DFT results

A neutral vacancy on the Sr sublattice (next to 3 Ag and 2 Pd) in Sr₇Pd₂Ag₂ intermetallic in Imm2 (calculated in a cell of 33 atoms) was studied in mBEEF (remark: doubtful: a label or description may not fit the structure that was computed), where its density of states N(E) averaged over approximately E_F ± 0.4 eV equals 0.556 states/eV per atom.